With r²SCAN, we obtain for vanadium incorporated on the zinc sublattice (site 2 of 2) in Cd2ZnTe3 [P1] (1-in-4 replacement) a total magnetic moment per cell of 3 μ_B and a maximum spin magnetic moment on a single atom of 2.668 μ_B.
Calculations on niobium incorporated on the zinc sublattice in wurtzite zinc sulphide [P6_3mc] (1-in-18 replacement) with r2SCAN+D3(BJ)-ATM yield a total magnetic moment per cell of 3 μ_B and a maximum spin magnetic moment on a single atom of 1.688 μ_B.
Calculations on a neutral zinc antisite on the iron site in Fe2ZnAl [P4/mmm] (32-atom simulation cell) with HSE06 (remark: doubtful) yield a total magnetic moment per cell of 40.71 μ_B.
Calculations on aluminum incorporated on the lead sublattice in TiPdPb [F-43m] (1-in-8 replacement) with r2SCAN+rVV10 (remark: doubtful) yield a total magnetic moment per cell of 0.000 μ_B and a maximum spin magnetic moment on a single atom of 0.000 μ_B.
Calculations on sulfur incorporated on the bromine sublattice in a sheet of Sr2SeBr2 (1-in-14 replacement) with r2SCAN+D3(BJ) yield a total magnetic moment per cell of 1 μ_B and a maximum spin magnetic moment on a single atom of 0.727 μ_B.
Calculations on nitrogen incorporated on the oxygen sublattice (5-fold site) in Na2BaMgP2O8 [P-3] (1-in-24 replacement) with r²SCAN yield a total magnetic moment per cell of 1 μ_B and a maximum spin magnetic moment on a single atom of 0.549 μ_B.
With PBEsol+SOC, we obtain for vanadium incorporated on the silicon sublattice in C40 tungsten disilicide (1-in-18 replacement) (remark: doubtful: the moment doesn't fit the electron count, so bands are partly filled on this k-mesh) a total magnetic moment per cell of 0.832 μ_B, a maximum spin magnetic moment on a single atom of 0.655 μ_B and a maximum absolute site-resolved orbital moment m_orb of 0.014 μ_B.
Calculations on titanium incorporated on the chromium sublattice in MgCr3VS8 [R3m] (1-in-6 replacement) with r²SCAN yield a total magnetic moment per cell of 16 μ_B and a maximum spin magnetic moment on a single atom of 2.970 μ_B.
Calculations on a neutral germanium monovacancy in gadolinium pyrogermanate [C2/m] (33-atom simulation cell) with SCAN+rVV10 yield a total magnetic moment per cell of 46 μ_B and a maximum spin magnetic moment on a single atom of 6.832 μ_B.
Calculations on a neutral Cd vacancy (site 4 of 5) in Cd5HgS4Se2 [P3m1] (36-atom cell) with LDA (remark: doubtful: the moment doesn't fit the electron count, so bands are partly filled on this k-mesh) yield a total magnetic moment per cell of 1.325 μ_B and a maximum spin magnetic moment on a single atom of 0.241 μ_B.
Calculations on niobium incorporated on the indium sublattice in IGZO [R3m] (1-in-4 replacement) with GGA-PBEsol (remark: doubtful: the moment doesn't fit the electron count, so bands are partly filled on this k-mesh) yield a total magnetic moment per cell of 1.215 μ_B and a maximum spin magnetic moment on a single atom of 0.603 μ_B.
With r²SCAN, we obtain for bromine incorporated on the selenium sublattice (site 1 of 2) in MgGaAlSe2Te2 [P1] (1-in-10 replacement) a total magnetic moment per cell of 1 μ_B and a maximum spin magnetic moment on a single atom of 0.252 μ_B.
Calculations on arsenic incorporated on the selenium sublattice (site 2 of 3) in Mg2CdSe3 [Cc] (1-in-18 replacement) with GGA-PBEsol yield a total magnetic moment per cell of 1 μ_B and a maximum spin magnetic moment on a single atom of 0.329 μ_B.
Calculations on a neutral P vacancy (next to 3 Ca and 4 Mg) in CaMg5P4 [P-3m1] (40-atom cell) with r²SCAN (remark: doubtful) yield a total magnetic moment per cell of 0.923 μ_B.
Calculations on niobium incorporated on the silicon sublattice in silica [P6_322] (1-in-12 replacement) with HSE06 yield a total magnetic moment per cell of 1 μ_B and a maximum spin magnetic moment on a single atom of 0.783 μ_B.
With LDA, we obtain for Sb substituting for S (5-fold site) in CsPS3 [Immm] (1 in 18) a total magnetic moment per cell of 1 μ_B and a maximum spin magnetic moment on a single atom of 0.851 μ_B.